First-principles data

K2Ti2O5 (C2/m) | HSE06 hybrid DFT | electronic permittivity 3.13 | lowest optical vibration at Γ 5 cm⁻¹ | highest vibration at Γ, with the longitudinal shift 962 cm⁻¹